1. CuLi2NaO2 (I4mm, #107): AM05 ΔHf -1.3 eV/atom
2. GaIn2N2As (Imm2, #44): PBE+D4 (remark: doubtful: it includes the strain energy of another functional's geometry) ΔHf 0.0 eV/atom
3. PdIr3Ge2Si2 (Pm): r2SCAN ΔHf -0.6 eV/atom
4. Al12MoNbTi2 (Pmmm, #47): PET-OMAD-S (machine-learned potential) ΔHf -0.4 eV/atom